Calculated properties

## Ta4CdC2As [P-6m2]
PBEsol results
volume: 14.6 Å³/atom

## Ti12CO3N2 [Cmm2], at 7.5 gigapascals
HSE06 results
calculated band gap: 0.00 eV